Relaxed structures from a DFT study of these cases:
- an O vacancy near the interface of amorphous Al2O3 on amorphous InGaZn4O7
- an O vacancy with added H near the interface of amorphous Al2O3 on amorphous InGaZn4O7

They can include metastable forms and reference structures, such as a clean host or a free molecule. Learned potentials proposed many of the starting structures, and made any amorphous part.

A periodic cell (Al52Ga11HIn11O154Zn44, charge +3), relaxed in HSE06:
273
Lattice="11 0 0 0 11 0 0 0 25.5228" pbc="T T T"
O 2.316 0.328 0.1
Al 3.693 1.356 0.059
O 8.507 7.583 0.226
Ga 6.758 0.514 0.443
Zn 3.997 4.184 0.37
Al 10.835 4.267 0.411
In 7.114 5.747 0.545
Zn 10.521 7.523 0.468
Zn 5.141 8.847 0.478
O 7.108 9.734 0.625
O 3.25 8.806 0.701
O 9.041 4.069 0.79
O 5.853 4.143 0.913
O 3.209 5.732 1.215
Zn 8.818 2.119 1.27
H 8.96 4.702 1.548
O 5.938 7.318 1.466
O 3.953 2.013 1.683
O 10.552 1.408 1.78
O 7.044 1.409 2.048
O 0.783 7.593 2.049
O 0.413 4.319 2.052
In 7.79 8.277 2.133
Zn 1.573 5.787 2.351
O 8.181 5.933 2.47
Zn 4.516 6.454 2.489
Zn 2.414 8.833 2.468
In 5.672 3.044 2.662
Zn 10.869 10.796 2.778
O 9.576 9.2 2.973
Ga 3.076 1.134 3.087
O 1.926 10.656 3.122
Zn 0.321 2.758 3.163
O 4.737 4.814 3.581
O 3.822 7.948 3.624
O 6.999 9.529 3.599
Zn 10.666 7.653 3.661
Zn 6.637 0.534 3.771
O 2.124 2.473 3.931
O 4.751 1.193 3.976
In 8.585 4.674 4.092
O 7.072 3.154 4.216
O 1.896 5.632 4.43
Zn 5.408 8.786 4.473
Ga 8.773 9.966 4.576
O 10.362 0.131 4.712
O 10.182 3.401 4.739
In 3.166 4.006 4.849
O 9.856 6.326 4.935
O 0.928 8.397 4.975
Zn 5.7 5.662 5.102
Zn 2.635 7.416 5.112
Zn 1.089 10.344 5.241
O 7.798 0.373 5.342
O 6.286 7.402 5.621
In 0.307 4.968 5.699
Zn 4.35 0.57 5.752
O 7.569 5.21 5.849
Zn 9.489 1.576 5.889
O 8.926 8.677 5.855
Ga 8.066 7.013 6.133
O 5.113 9.825 6.063
O 2.506 0.298 6.176
O 4.665 4.385 6.207
In 6.598 3.232 6.331
O 1.78 3.711 6.637
In 10.722 8.024 6.74
O 3.303 7.789 6.893
Zn 6.716 10.779 6.875
O 5.527 1.47 7.045
Zn 1.593 1.742 6.968
O 8.275 2.369 7.241
Zn 5.335 8.239 7.319
O 0.549 6.216 7.448
O 0.801 9.59 7.439
Zn 2.807 9.663 7.413
O 10.789 1.552 7.53
O 8.868 7.084 7.862
Zn 4.717 5.038 8.073
Zn 2.345 6.847 8.261
O 6.263 3.964 8.356
O 6.737 9.548 8.376
Zn 9.76 2.903 8.548
Ga 1.962 3.901 8.512
O 5.621 6.721 8.534
Zn 4.298 1.244 8.565
Zn 0.063 10.933 8.578
O 2.623 2.202 8.849
Zn 7.061 2.288 8.875
O 3.889 10.338 8.88
Zn 7.281 5.585 8.963
Zn 10.21 5.798 9.033
O 3.101 5.183 9.132
In 8.308 8.566 9.338
O 0.401 4.046 9.417
O 8.805 4.476 9.374
O 9.599 10.168 9.663
O 2.187 7.819 9.874
O 5.725 1.321 9.973
Zn 5.688 10.211 10.034
O 8.652 2.018 10.116
O 1.248 0.04 10.175
Zn 5.508 7.238 10.406
O 10.312 7.158 10.448
O 7.496 7.054 10.492
In 2.872 9.629 10.626
Ga 8.613 0.339 10.793
In 2.193 1.744 10.965
Ga 8.442 3.636 11.138
Ga 0.998 7.289 11.142
Zn 3.438 5.105 11.231
O 4.74 8.827 11.2
O 7.314 10.143 11.169
O 6.618 3.831 11.341
Zn 10.961 10.185 11.336
Ga 5.419 2.423 11.407
Zn 0.417 4.341 11.394
O 3.728 3.178 11.501
O 3.452 0.289 11.794
O 9.628 4.843 11.876
O 4.913 6.117 11.949
Zn 8.869 6.877 11.872
O 1.677 5.764 12.035
O 0.662 2.561 12.133
O 1.008 8.834 12.126
O 9.69 0.241 12.276
Zn 6.396 5.196 12.762
O 8.425 2.518 12.899
Zn 4.704 7.835 12.972
Zn 7.645 9.733 13.012
O 5.607 1.535 13.11
Ga 10.143 1.877 13.15
Al 4.057 0.504 13.406
O 8.964 8.345 13.379
O 7.954 6.028 13.583
Zn 10.863 8.573 13.733
Zn 9.69 5.172 13.804
O 2.964 7.525 13.832
Zn 4.252 3.221 14.018
Al 1.99 6.049 13.996
O 6.281 8.402 14.044
Ga 7.089 2.3 14.143
O 3.122 1.653 14.229
Zn 1.48 2.639 14.188
O 2.658 4.389 14.204
O 0.207 6.626 14.233
O 6.141 3.951 14.301
O 4.151 9.984 14.348
O 0.156 1.14 14.424
O 10.497 3.618 14.464
Al 7.704 7.452 14.646
O 7.131 10.738 14.627
Al 2.797 8.888 14.926
O 1.168 9.562 14.875
Al 5.723 9.781 15.243
Al 0.283 10.916 15.59
O 7.866 1.895 15.825
Al 5.88 4.785 15.947
O 4.335 5.663 15.925
Al 8.078 0.16 16.04
O 1.855 5.983 15.981
O 6.804 6.436 15.977
Al 0.244 6.676 16.05
O 9.621 10.286 15.955
O 4.532 3.215 16.104
Al 2.963 4.376 16.092
O 8.918 7.613 16.068
Al 10.727 3.79 16.175
O 1.445 3.224 16.301
O 10.089 5.44 16.537
O 5.291 0.178 16.562
O 3.141 8.348 16.559
O 6.269 8.921 16.687
Al 8.328 5.89 16.843
O 7.435 4.3 16.889
Al 9.685 8.878 17.028
O 0.75 0.517 17.098
Al 4.812 1.796 17.086
O 0.302 8.148 17.059
Al 3.459 6.474 17.293
O 9.806 3.076 17.429
Al 1.559 1.93 17.534
Al 7.972 2.684 17.5
Al 6.323 7.506 17.748
Al 1.895 8.584 17.825
O 7.685 10.921 17.758
O 3.246 1.515 17.916
O 3.079 4.688 17.857
Al 6.02 10.24 17.983
O 6.175 2.42 18.13
O 4.985 6.532 18.348
O 7.771 6.593 18.395
O 2.405 7.116 18.584
O 9.441 9.371 18.704
O 2.253 9.987 18.779
O 1.061 2.832 18.984
O 8.795 1.815 19.083
O 5.894 8.791 19.076
Al 8.865 0.059 19.22
Al 3.336 0.31 19.21
Al 10.175 2.981 19.211
O 5.095 0.151 19.331
Al 2.483 4.075 19.329
Al 5.685 3.127 19.644
Al 8.04 5.713 19.945
O 3.909 3.134 20.032
O 9.139 4.329 19.957
O 6.359 4.755 19.978
O 1.198 5.149 20.03
Al 5.084 5.985 20.023
O 0.702 8.301 20.016
Al 9.987 8.472 20.103
O 10.78 0.117 20.3
Al 2.011 6.881 20.287
Al 1.278 9.994 20.375
O 9.177 7.005 20.492
Al 4.947 8.684 20.575
O 7.739 10.738 20.575
O 3.515 5.664 20.666
O 2.493 0.344 20.757
Al 6.11 0.367 20.902
O 3.212 8.392 20.933
O 5.896 2.116 21.071
O 10.603 2.874 21.139
O 5.701 7.173 21.232
Al 0.805 4.211 21.413
Al 10.864 1.207 21.717
O 9.562 9.152 21.689
O 5.276 9.988 21.679
Al 4.233 2.7 21.806
Al 9.216 4.124 21.794
O 8 5.535 21.926
O 2.349 3.601 22.106
O 1.73 6.668 22.104
Al 8.915 7.226 22.237
Al 8.388 10.388 22.243
O 1.16 9.709 22.275
Al 2.487 0.236 22.525
O 9.334 0.95 22.522
O 4.904 4.24 22.536
Al 3.311 5.426 22.495
O 10.684 4.896 22.578
O 4.03 1.173 22.736
Al 2.608 8.255 22.658
O 7.91 3.318 22.845
Al 6.649 4.634 22.814
O 6.849 0.356 22.916
O 1.177 1.386 22.961
O 7.548 7.936 23.018
Al 5.821 7.374 23.113
O 4.024 6.988 23.291
O 10.313 7.462 23.335
Al 7.99 1.655 23.407
Al 10.625 9.261 23.358
Al 5.1 10.597 23.399
O 3.281 9.876 23.526
Al 0.644 6.245 23.58
Al 1.845 3.214 23.863
O 8.936 9.871 23.924
O 2.2 5.1 23.991
O 6.389 5.849 24.075
O 5.767 8.929 24.154
O 1.723 7.914 24.268
Al 7.713 8.829 24.609
O 3.311 2.835 24.755
O 0.449 2.956 24.95
O 0.343 9.923 24.924
Al 2.142 9.611 25.034
O 5.121 0.418 25.115
O 8.008 1.551 25.124
O 0.035 5.834 25.242
Zn 2.996 6.774 25.154
Zn 0.455 0.96 25.397

A periodic cell (Al52Ga11In11O154Zn44, charge +2), relaxed in HSE06:
272
Lattice="11 0 0 0 11 0 0 0 25.5228" pbc="T T T"
Al 3.674 1.344 0.032
O 8.571 7.611 0.232
Zn 4.127 4.232 0.393
Al 10.668 4.431 0.448
Zn 10.658 7.788 0.396
Ga 6.748 0.502 0.454
Zn 5.173 8.816 0.478
O 8.937 4.15 0.629
In 7.39 5.647 0.599
O 7.12 9.732 0.63
O 3.27 8.843 0.695
O 5.936 4.152 0.946
Zn 8.769 2.301 1.14
O 3.241 5.737 1.228
O 5.972 7.289 1.393
O 10.528 1.47 1.689
O 3.975 1.95 1.666
O 7.055 1.416 2.035
O 0.296 4.416 2.094
O 0.868 7.641 2.088
In 7.795 8.249 2.144
Zn 1.572 5.804 2.301
Zn 4.606 6.449 2.458
Zn 2.462 8.835 2.475
O 8.068 6.137 2.65
In 5.707 3.036 2.661
Zn 10.784 10.845 2.671
O 9.607 9.226 2.963
Ga 3.104 1.159 3.09
Zn 0.321 2.798 3.109
O 1.946 10.69 3.084
O 4.763 4.806 3.565
Zn 10.714 7.689 3.648
O 3.88 7.951 3.616
O 7.034 9.556 3.6
Zn 6.674 0.557 3.763
O 2.129 2.508 3.893
O 4.77 1.234 4.002
In 8.646 4.701 3.99
O 7.13 3.156 4.191
O 1.92 5.647 4.435
Zn 5.458 8.788 4.466
Ga 8.806 9.98 4.566
O 10.39 0.176 4.654
O 10.199 3.423 4.726
In 3.194 4.025 4.832
O 9.916 6.389 4.967
O 0.988 8.46 4.977
Zn 1.172 10.411 5.027
Zn 5.767 5.666 5.05
Zn 2.678 7.419 5.091
O 7.832 0.388 5.343
O 6.33 7.407 5.622
In 0.331 4.972 5.687
Zn 4.364 0.574 5.763
O 7.63 5.208 5.789
Zn 9.51 1.599 5.858
O 8.96 8.716 5.88
Ga 8.13 7.008 6.077
O 5.138 9.832 6.054
O 2.499 0.274 6.158
O 4.704 4.405 6.182
In 6.647 3.257 6.296
O 1.798 3.692 6.627
In 10.777 8.036 6.699
O 3.329 7.776 6.885
Zn 6.741 10.788 6.861
O 5.553 1.486 7.045
Zn 1.595 1.725 6.959
O 8.301 2.378 7.232
Zn 5.357 8.234 7.296
O 0.568 6.211 7.448
Zn 2.799 9.646 7.39
O 10.796 1.522 7.528
O 0.847 9.461 7.633
O 8.849 7.047 7.851
Zn 4.742 5.053 8.043
O 6.302 3.991 8.324
Zn 2.352 6.861 8.262
O 6.751 9.568 8.374
Zn 9.771 2.891 8.542
Ga 1.98 3.892 8.498
O 5.634 6.734 8.532
Zn 4.308 1.24 8.551
Zn 0.067 10.909 8.575
O 2.63 2.188 8.847
Zn 7.055 2.295 8.846
Zn 7.326 5.619 8.897
O 3.897 10.333 8.862
Zn 10.234 5.795 9.008
O 3.123 5.17 9.114
In 8.324 8.557 9.287
O 0.42 4.027 9.413
O 8.823 4.479 9.371
O 9.585 10.165 9.673
O 2.264 7.758 9.928
O 5.724 1.333 9.962
Zn 5.693 10.211 10.024
O 8.646 2.019 10.108
O 1.249 0.036 10.187
O 10.335 7.133 10.445
Zn 5.522 7.241 10.401
O 7.512 7.077 10.481
In 2.877 9.624 10.598
Ga 8.6 0.342 10.796
In 2.192 1.74 10.964
Ga 8.433 3.642 11.114
Ga 1.013 7.271 11.149
Zn 3.44 5.109 11.201
O 4.747 8.829 11.2
O 7.28 10.188 11.198
O 6.613 3.822 11.345
Zn 10.952 10.166 11.325
Ga 5.414 2.415 11.405
Zn 0.411 4.33 11.385
O 3.724 3.177 11.509
O 3.455 0.28 11.786
O 9.623 4.83 11.878
O 4.911 6.116 11.942
Zn 8.873 6.871 11.857
O 1.677 5.741 12.049
O 0.656 2.553 12.14
O 0.993 8.817 12.126
O 9.691 0.234 12.27
Zn 6.384 5.186 12.761
O 8.412 2.506 12.904
Zn 4.686 7.833 12.96
Zn 7.625 9.723 13.014
O 5.589 1.532 13.116
Ga 10.129 1.865 13.143
Al 4.043 0.488 13.404
O 8.948 8.335 13.379
O 7.944 6.018 13.575
Zn 10.849 8.551 13.724
Zn 9.673 5.156 13.802
O 2.956 7.506 13.847
Zn 4.236 3.2 14.012
Al 1.98 6.028 13.998
O 6.265 8.39 14.048
Ga 7.076 2.293 14.147
O 3.098 1.633 14.222
Zn 1.459 2.627 14.188
O 2.644 4.368 14.217
O 0.196 6.609 14.24
O 6.124 3.942 14.305
O 0.128 1.134 14.434
O 4.131 9.969 14.356
O 10.481 3.612 14.476
Al 7.689 7.437 14.642
O 7.111 10.727 14.635
Al 2.778 8.87 14.939
O 1.149 9.543 14.867
Al 5.705 9.767 15.248
Al 0.262 10.893 15.581
O 7.838 1.885 15.838
O 4.316 5.64 15.937
Al 8.056 0.151 16.047
Al 5.863 4.769 15.95
O 1.839 5.959 15.991
O 6.788 6.418 15.972
O 9.598 10.273 15.954
O 4.511 3.188 16.105
Al 2.947 4.349 16.097
Al 0.231 6.658 16.056
O 8.898 7.597 16.069
Al 10.704 3.772 16.188
O 1.423 3.198 16.308
O 5.266 0.166 16.572
O 10.071 5.427 16.551
O 3.108 8.332 16.578
O 6.248 8.909 16.692
Al 8.307 5.876 16.848
O 7.413 4.285 16.897
Al 9.666 8.863 17.024
O 0.743 0.474 17.091
Al 4.79 1.78 17.106
O 0.283 8.133 17.061
Al 3.434 6.45 17.301
O 9.78 3.061 17.443
Al 1.535 1.892 17.528
Al 7.944 2.67 17.52
Al 6.3 7.496 17.756
O 7.66 10.914 17.761
O 3.223 1.504 17.94
O 3.06 4.655 17.865
Al 1.866 8.565 17.859
Al 5.994 10.232 17.994
O 6.141 2.416 18.158
O 4.964 6.518 18.352
O 7.743 6.573 18.399
O 2.371 7.076 18.587
O 9.413 9.354 18.695
O 2.24 9.976 18.802
O 1.029 2.793 18.974
O 8.773 1.796 19.098
O 5.869 8.78 19.076
Al 8.835 0.036 19.231
Al 3.311 0.303 19.248
Al 10.155 2.962 19.231
O 5.071 0.147 19.34
Al 2.44 4.014 19.315
Al 5.639 3.11 19.68
O 9.13 4.311 19.974
O 6.342 4.732 19.984
Al 8.027 5.692 19.954
Al 5.09 5.98 20.03
O 0.69 8.283 19.997
O 3.855 3.118 20.075
O 1.213 5.086 20.078
Al 9.975 8.46 20.093
O 10.753 0.085 20.298
Al 2.014 6.847 20.299
Al 1.261 9.97 20.401
O 9.171 6.989 20.471
Al 4.937 8.665 20.585
O 7.69 10.698 20.563
O 3.53 5.668 20.687
O 2.457 0.333 20.796
Al 6.078 0.352 20.927
O 3.201 8.373 20.916
O 5.839 2.099 21.105
O 10.601 2.853 21.155
O 5.726 7.167 21.227
Al 0.816 4.165 21.479
Al 10.794 1.169 21.724
O 9.54 9.142 21.669
O 5.217 9.982 21.68
Al 9.22 4.123 21.819
Al 4.177 2.704 21.865
O 8.002 5.536 21.93
O 1.744 6.655 22.102
O 2.328 3.549 22.22
Al 8.91 7.217 22.218
Al 8.346 10.352 22.238
O 1.145 9.63 22.292
O 9.235 0.946 22.455
Al 3.357 5.484 22.505
Al 2.431 0.233 22.574
O 4.896 4.25 22.561
O 10.694 4.881 22.618
Al 2.617 8.256 22.649
O 3.962 1.184 22.799
O 7.885 3.317 22.831
O 6.795 0.331 22.891
Al 6.65 4.648 22.853
O 1.009 1.21 23.029
O 7.566 7.963 23.01
Al 5.858 7.368 23.142
O 4.065 7.019 23.276
O 10.319 7.445 23.278
Al 7.921 1.647 23.371
Al 10.608 9.227 23.359
Al 5.072 10.565 23.417
O 3.262 9.861 23.527
Al 0.67 6.298 23.611
O 8.949 9.882 23.912
Al 1.909 3.452 24.018
O 2.276 5.204 24.02
O 6.43 5.859 24.106
O 1.781 7.876 24.247
O 5.778 8.934 24.15
Al 7.746 8.822 24.637
O 3.341 2.891 24.825
O 0.482 3.148 24.997
Al 2.114 9.575 25.038
O 5.102 0.397 25.118
O 7.96 1.519 25.078
O 0.284 9.636 25.057
Zn 3.067 6.813 25.188
O 0.084 5.971 25.291
Zn 0.499 1.194 25.382
O 2.244 0.345 25.516

A periodic cell (Al52Ga11In11O155Zn44), relaxed in r2SCAN:
273
Lattice="11 0 0 0 11 0 0 0 25.5228" pbc="T T T"
O 2.302 0.324 0.077
Al 3.663 1.362 0.104
O 8.435 7.535 0.337
Zn 3.909 4.194 0.384
Al 10.9 4.189 0.433
Zn 5.059 8.928 0.444
Ga 6.722 0.48 0.481
O 9.165 3.752 0.67
In 6.999 5.733 0.686
Zn 10.357 7.316 0.664
O 3.174 8.802 0.694
O 7.051 9.699 0.656
O 5.788 4.041 0.817
O 3.164 5.749 1.208
O 5.759 7.35 1.306
Zn 8.818 1.95 1.368
O 8.696 4.789 1.625
O 3.833 2.03 1.726
O 10.594 1.322 1.782
O 0.606 4.192 2.014
O 7.017 1.388 2.06
O 0.739 7.555 2.06
In 7.613 8.264 2.277
Zn 1.573 5.772 2.418
Zn 4.482 6.499 2.49
Zn 2.389 8.81 2.499
In 5.629 3.043 2.645
Zn 10.869 10.724 2.809
O 9.518 9.201 2.993
O 7.371 6.295 3.116
O 1.915 10.625 3.14
Ga 3.035 1.125 3.171
Zn 0.293 2.712 3.184
O 4.689 4.808 3.483
O 3.818 7.977 3.644
Zn 10.636 7.684 3.684
O 6.933 9.651 3.672
Zn 6.657 0.664 3.87
In 8.564 4.672 3.916
O 4.735 1.244 3.997
O 2.042 2.39 4.154
O 7.06 3.084 4.193
O 1.875 5.652 4.431
Zn 5.383 8.825 4.544
Ga 8.767 9.989 4.614
O 10.387 0.129 4.733
O 10.16 3.364 4.706
Zn 5.897 5.752 4.807
In 3.218 4.071 4.862
O 9.819 6.334 4.857
O 0.935 8.382 4.985
Zn 2.647 7.392 5.141
Zn 1.121 10.304 5.256
O 7.826 0.407 5.419
In 0.253 4.983 5.713
O 6.319 7.451 5.676
Zn 4.368 0.654 5.787
Zn 9.46 1.641 5.846
O 7.632 5.177 5.811
O 8.947 8.707 5.908
Ga 8.126 6.983 6.047
O 4.776 4.549 6.132
O 5.05 9.863 6.139
O 2.523 0.321 6.155
Zn 1.425 1.88 6.251
In 6.616 3.326 6.319
O 1.849 3.768 6.634
In 10.755 8.085 6.796
O 3.337 7.774 6.905
Zn 6.712 10.789 6.904
O 5.567 1.51 7.082
O 8.297 2.42 7.258
Zn 5.375 8.199 7.317
O 10.884 1.649 7.402
Zn 2.928 9.69 7.359
O 0.558 6.253 7.48
O 0.906 9.617 7.471
O 8.835 7.015 7.853
Zn 4.708 5.076 8.006
Zn 2.367 6.819 8.254
O 6.25 3.985 8.393
O 6.739 9.544 8.378
Zn 0.224 0.087 8.484
Zn 9.806 2.953 8.476
Ga 1.99 3.8 8.5
Zn 4.304 1.263 8.558
O 5.619 6.724 8.573
Zn 7.064 2.283 8.829
Zn 7.304 5.616 8.885
O 3.933 10.352 8.903
Zn 10.239 5.806 8.992
O 2.763 2.251 9.063
O 3.105 5.148 9.137
In 8.338 8.55 9.281
O 0.417 4.013 9.41
O 8.822 4.51 9.363
O 9.65 10.198 9.537
O 2.269 7.773 9.899
O 5.778 1.314 9.989
Zn 5.703 10.203 10.016
O 8.717 2.036 10.091
O 1.264 0.057 10.175
O 10.336 7.186 10.43
Zn 5.529 7.255 10.415
O 7.513 7.072 10.514
In 2.888 9.636 10.614
Ga 8.637 0.327 10.682
In 2.228 1.753 11.028
Ga 8.482 3.663 11.078
Zn 3.473 5.106 11.142
Ga 1.033 7.263 11.126
O 7.349 10.133 11.129
O 4.766 8.839 11.23
Zn 10.93 10.058 11.15
Ga 5.475 2.412 11.411
O 6.67 3.821 11.37
Zn 0.44 4.333 11.356
O 3.816 3.216 11.7
O 3.479 0.284 11.825
O 9.659 4.863 11.862
Zn 8.9 6.887 11.852
O 1.694 5.746 12.049
O 4.916 6.113 11.955
O 1.015 8.829 12.099
O 9.695 0.136 12.206
O 0.652 2.558 12.159
Zn 6.42 5.215 12.732
O 8.488 2.521 12.918
Ga 10.151 1.743 13.038
Zn 4.716 7.829 12.96
Zn 7.703 9.767 12.968
O 5.643 1.514 13.14
Al 4.066 0.53 13.436
O 8.976 8.353 13.393
O 7.973 6.029 13.585
Zn 10.88 8.599 13.694
Zn 9.672 5.14 13.782
O 2.974 7.529 13.832
Zn 4.222 3.274 13.858
Al 1.986 6.053 13.968
O 6.289 8.395 14.037
Ga 7.114 2.323 14.129
O 3.094 1.681 14.235
Zn 1.434 2.683 14.191
O 2.654 4.406 14.228
O 0.227 6.67 14.246
O 6.158 3.966 14.278
O 4.166 9.999 14.362
O 0.079 1.188 14.457
O 10.617 3.752 14.525
Al 7.721 7.463 14.632
O 7.178 10.708 14.622
O 1.192 9.602 14.843
Al 2.813 8.904 14.908
Al 5.751 9.771 15.219
Al 0.292 10.931 15.581
O 7.877 1.9 15.827
Al 5.892 4.782 15.918
O 4.351 5.67 15.928
Al 8.102 0.168 16.033
O 1.871 5.991 16.015
O 6.813 6.443 15.979
O 9.642 10.292 15.966
O 4.556 3.22 16.074
Al 2.998 4.356 16.087
Al 0.266 6.698 16.05
O 8.917 7.627 16.076
Al 10.781 3.857 16.233
O 1.479 3.227 16.338
O 5.321 0.185 16.546
O 3.154 8.362 16.546
O 10.124 5.492 16.643
O 6.259 8.918 16.685
O 7.46 4.309 16.881
Al 8.344 5.908 16.852
Al 4.829 1.802 17.05
O 0.319 8.185 17.041
Al 9.691 8.885 17.035
O 0.769 0.513 17.099
Al 3.446 6.467 17.282
O 9.829 3.086 17.437
Al 1.579 1.926 17.546
Al 7.992 2.694 17.49
Al 6.318 7.502 17.739
Al 1.91 8.593 17.803
O 7.707 10.908 17.753
O 3.27 1.503 17.898
O 3.107 4.675 17.87
Al 6.034 10.242 17.977
O 6.191 2.416 18.109
O 4.968 6.552 18.353
O 7.766 6.599 18.405
O 2.391 7.117 18.572
O 9.438 9.348 18.72
O 2.263 9.982 18.771
O 1.076 2.816 19.006
O 8.802 1.809 19.08
O 5.911 8.794 19.079
Al 8.884 0.05 19.231
Al 3.356 0.307 19.202
Al 10.182 2.977 19.222
O 5.115 0.159 19.325
Al 2.5 4.089 19.358
Al 5.692 3.115 19.623
O 6.346 4.751 19.935
O 3.918 3.103 20.025
O 9.116 4.314 19.962
O 1.164 5.152 20.01
Al 8.013 5.697 19.951
Al 5.07 5.975 20.018
O 0.683 8.289 20.012
Al 9.967 8.447 20.131
O 10.774 0.128 20.279
Al 1.988 6.878 20.277
Al 1.271 9.989 20.362
O 9.148 6.986 20.528
O 3.494 5.626 20.642
Al 4.953 8.666 20.574
O 7.746 10.727 20.578
O 2.502 0.332 20.739
Al 6.122 0.365 20.916
O 3.212 8.365 20.918
O 5.926 2.121 21.057
O 10.589 2.87 21.145
O 5.696 7.152 21.232
Al 0.779 4.236 21.418
Al 10.86 1.201 21.72
O 9.566 9.166 21.699
O 5.27 9.979 21.666
Al 4.255 2.687 21.796
Al 9.188 4.093 21.811
O 7.959 5.49 21.942
O 2.337 3.615 22.076
O 1.714 6.646 22.094
O 1.163 9.693 22.24
Al 8.891 7.144 22.284
Al 8.369 10.367 22.266
Al 2.491 0.221 22.509
O 9.338 0.924 22.538
O 4.899 4.227 22.53
Al 3.285 5.41 22.506
O 10.641 4.907 22.572
O 4.045 1.155 22.7
Al 2.593 8.245 22.65
O 6.835 0.358 22.9
O 1.203 1.394 22.907
O 7.901 3.284 22.888
Al 6.633 4.603 22.901
Al 5.804 7.345 23.147
O 7.541 7.881 23.063
O 4 6.981 23.279
O 10.295 7.441 23.34
Al 10.592 9.243 23.367
Al 5.091 10.587 23.399
Al 8.001 1.622 23.456
O 3.27 9.864 23.514
Al 0.638 6.248 23.628
Al 1.85 3.167 23.835
O 8.889 9.829 23.944
O 2.173 5.077 23.99
O 6.351 5.838 24.113
O 5.746 8.94 24.128
O 1.696 7.903 24.247
O 3.326 2.811 24.722
Al 7.692 8.78 24.677
O 0.332 9.991 24.841
O 0.465 2.9 24.908
Al 2.092 9.62 25.025
O 5.086 0.409 25.126
O 8.024 1.436 25.154
Zn 3.003 6.835 25.197
O 10.998 5.776 25.258
Zn 0.426 0.943 25.446
